DFT results

r2SCAN+rVV10 gives hydroxylated monoclinic HfO2(001), with 7.6 bridging OH per nm², after replacing 0.9 OH per nm² by Cl (1.05 nm² cell) a shift of the vacuum level from the unmodified surface (against the potential deep in the slab) of 0.34 eV.